Calculated properties

compound; symmetry; case; method; remark; result
Fe2Co4InSi; R-3m; -; WC; doubtful: it includes the strain energy of another functional's geometry; formation energy -0.15 eV/atom
Pb4SSeTe2; Pmm2; (001)-plane biaxial strain: +0.8%; PBEsol; doubtful: the gap is so narrow that the bands may be inverted; mean electron effective mass 0.18 m_e